| formula | space group | case | functional | remark | result |
|---|---|---|---|---|---|
| Cl-terminated (-111) surface of monoclinic HfO2 with 9.2 Cl atoms per nm² | - | 1.31 nm² slab cell | r²SCAN+rVV10 | includes the strain of a crowded layer | highest occupied level of the slab (relative to vacuum) -7.85 eV; lowest unoccupied level of the slab (relative to vacuum) -4.20 eV |
| substitutional Cl on the Al site at the Σ3 (111)[1-10] symmetric tilt grain boundary of CsCl-type IrAl | - | one impurity atom per 0.62 nm² | GGA-PBEsol | not checked against measurements; the fracture surfaces are metastable | Rice-Wang change in the work of separation per solute atom (negative if embrittling) (solute at its most stable site on either fracture surface) -3.30 eV |
| gaseous Fe(C4H6)(CO)2 | - | name: (butadiene)dicarbonyliron | PBE0-D3(BJ)//ωB97X-D3(BJ) | not checked against measurements; a ground state's spin is unsure | vertical ionization energy 7.52 eV; adiabatic ionization energy 6.82 eV; vertical electron affinity 1.14 eV; adiabatic electron affinity 1.63 eV |
| sphalerite-type Al0.67Sc0.33N with 4.17% Mg occupancy of the cation sites and 4.17% O occupancy of the anion sites | - | zero pressure, one Al30Sc16Mg2N46O2 SQS | r²SCAN+rVV10 | not checked against measurements | energy relative to the wurtzite phase 113.3 meV per formula unit |
| 3C-SiC | F-43m, cubic | Zn substituting for C (ZnC), 1×10²⁰ cm⁻³ defects in the +4 charge state, Zn displaced on relaxation into an interstitial–vacancy-like pair, without phonon–carrier scattering | PBEsol (partly with r²SCAN force constants) + T-matrix and Boltzmann transport | the same calculation in r2SCAN missed its lab check on dopants that give free carriers; the defect's scattering is probably a little low; from a small supercell, whose images affect the defect strongly | mean phonon-defect scattering rate from the force-constant change alone (2 THz) 0.63 ns⁻¹; mean phonon-defect scattering rate from the force-constant change alone (3 THz) 4.6 ns⁻¹; mean phonon-defect scattering rate from the force-constant change alone (4 THz) 32 ns⁻¹; mean phonon-defect scattering rate from the force-constant change alone (6 THz) 240 ns⁻¹; mean phonon-defect scattering rate from the force-constant change alone (8 THz) 150 ns⁻¹; mean phonon-defect scattering rate from the force-constant change alone (12 THz) 140 ns⁻¹ |
| AlOF in the amorphous phase | - | reaction AlI2* + F* + HI(g) → AlI3* + HF(g) at a top Al atom (originally bonded to 4 F and 2 O), with surface reconstruction, 1.39 nm² surface cell | RPBE//r²SCAN+rVV10 | not checked against measurements; a state may be metastable; one site of one small amorphous model | reaction energy of the ligand's uptake 1.78 eV |
| reaction Al(acac)(CH3)2* → Al(acac)(CH3)* + CH3* on Co(0001) | - | acac: acetylacetonate | optB88-vdW//rev-vdW-DF2 | the same calculation in rev-vdW-DF2 missed its lab check; no saddle, as the path falls straight to the products | energy of the proposed path's top above the adsorbed reactant 0.04 eV; energy of the proposed path's top relative to the gas-phase reactant -1.24 eV |
| SiH2Cl2/MgO(100) adsorption system with a bare substrate | - | not dissociated, surface concentration 0.71E14 cm-2 | r²SCAN+rVV10 | a bond of the surface opens | deformation energy of the surface 1.30 eV; deformation energy of the adsorbate 3.27 eV; interaction energy of the deformed adsorbate and surface -6.02 eV; nonlocal dispersion term of the adsorption energy -0.30 eV; zero-point energy change on adsorption 0.04 eV; highest harmonic wavenumber of the adsorbate 2231 cm-1 |